Sr2N (R-3m) by optB86b-vdW → total magnetic moment per atom 0.00 μB per atom
Cs<sub>2</sub>TeO<sub>3</sub> (caesium tellurite) (P321) by r2SCAN+rVV10 → total magnetic moment per atom 0.00 μB per atom
ordered In<sub>0.75</sub>Al<sub>0.25</sub>Sb (I-42m) by r2SCAN+rVV10 → total magnetic moment per atom 0.00 μB per atom
Al<sub>2</sub>GaP<sub>3</sub> (Cc) by r2SCANh → total magnetic moment per atom 0.00 μB per atom